Computed values

At the r²SCAN level, tetragonal In2Ni9Nd in P4/mbm (remark: 4f levels left out) shows a theoretical band gap Eg of 0.00 eV.

At the HSE level, orthorhombic Na4P2Se6 in Cmce shows a theoretical band gap Eg of 2.92 eV.

At the HSE level, cubic Y3LaO6 in Ia-3 shows a theoretical band gap Eg of 5.48 eV.

At the HSE level, triclinic C15H15BrN2O3 in P-1 shows a theoretical band gap Eg of 3.91 eV.

According to HSE, monoclinic NpSr2Na3O6 in C2/m has a theoretical band gap Eg of 3.12 eV.

At the HSE level, orthorhombic Al5P3S3 in Pmm2 shows a theoretical band gap Eg of 2.51 eV.

According to HSE, trigonal Zn2LaLiH8 in P-3 has a theoretical band gap Eg of 3.44 eV.

According to GW (G₀W₀@r²SCAN), triclinic Cr3Sr2O8 in P-1 has a theoretical band gap Eg of 1.05 eV.

According to HSE, monoclinic WIrTe4 in Cm has a theoretical band gap Eg of 0.67 eV.

At the HSE level, KNaN in C2/m shows a theoretical band gap Eg of 0.00 eV.

According to HSE, monoclinic KSb3O5 in P21/c has a theoretical band gap Eg of 4.13 eV.

According to HSE, BaCa(O2)2 in P-1 has a theoretical band gap Eg of 4.64 eV.

At the HSE level, tetragonal FeCoSr2O6 in I4/mmm shows a theoretical band gap Eg of 0.00 eV.

At the r²SCAN level, monoclinic TaZr2 in C2/m shows a theoretical band gap Eg of 0.00 eV.

At the HSE level, monoclinic ScBaNaSi2O7 in P21/m shows a theoretical band gap Eg of 6.39 eV.

At the HSE level, FeTi4(PO4)6 in C2 shows a theoretical band gap Eg of 2.92 eV.

At the HSE level, hexagonal Y2TlRbS4 in P-6m2 shows a theoretical band gap Eg of 2.79 eV.

According to r²SCAN, tetragonal Ni2TbGe2 in I4/mmm (remark: 4f levels left out) has a theoretical band gap Eg of 0.00 eV.

According to HSE, trigonal SnGa5Y3O14 in P321 has a theoretical band gap Eg of 5.08 eV.

According to r²SCAN, Ru2Pt in P-3m1 has a theoretical band gap Eg of 0.00 eV.

At the HSE level, monoclinic DyRb3Cl6 in P21/c (remark: 4f levels left out) shows a theoretical band gap Eg of 6.75 eV.

According to HSE, Li3PuO4 in I4/mmm has a theoretical band gap Eg of 2.79 eV.

At the HSE level, RbNdSe4 in P4/nbm (remark: 4f levels left out) shows a theoretical band gap Eg of 1.34 eV.

According to HSE, (NH4)2FeCl5·H2O in Pnma has a theoretical band gap Eg of 3.06 eV.

According to r²SCAN, tetragonal AgPd2Mg2Sc5 in P4/mbm has a theoretical band gap Eg of 0.00 eV.

At the r²SCAN level, monoclinic Au2Ca4Sr in P21/m shows a theoretical band gap Eg of 0.00 eV.

At the HSE level, rhombohedral rubidium hexafluoroiridate(V) (RbIrF6) in R-3m shows a theoretical band gap Eg of 2.02 eV.

According to HSE, triclinic NpAg2KCl8 in P-1 has a theoretical band gap Eg of 0.21 eV.

At the GW (G₀W₀@r²SCAN) level, rhombohedral Al6Ge5 in R-3c shows a theoretical band gap Eg of 0.86 eV.

At the HSE level, monoclinic FeCo3O8 in Cc shows a theoretical band gap Eg of 1.02 eV.

At the HSE level, orthorhombic monostrontium ruthenate (SrRuO3) in Cmmm shows a theoretical band gap Eg of 0.00 eV. In the lab, SrRuO3 (Pnma) shows a band gap of 0 eV (a metal, no gap).

According to HSE, rhombohedral scandium(III) fluoride (ScF3) in R-3c has a theoretical band gap Eg of 8.88 eV.